transition-state theory on ωB97M-V//r²SCAN+rVV10 run on amorphous SiO2 surface with an OH density of 4.1 nm⁻², reaction O-H* + Hf(NMe2)4 → O-Hf(NMe2)3* + HNMe2 (Hf(NMe2)4 = tetrakis(dimethylamido)hafnium) at a full inhibitor layer of (dimethylamino)dimethyl(octyl)silane (bound by SiMe2(nOct)(NMe2) + H* → SiC10H23* + C2H7N; 2.8 per nm²), 1.45 nm² slab cell, gas phase at 10 Pa (remark: not checked against measurements; a higher saddle may lie on the way; an unconfirmed saddle; one patch of a glass that a learned potential made; the separated products may be too high; the slab has a lower form; with estimated vibrations) finished: common logarithm of the net per-site reaction rate in s⁻¹ at 150 °C, competition from other reactions ignored = -21.7, common logarithm of the net per-site reaction rate in s⁻¹ at 250 °C, competition from other reactions ignored = -18.6, common logarithm of the net per-site reaction rate in s⁻¹ at 350 °C, competition from other reactions ignored = -16.4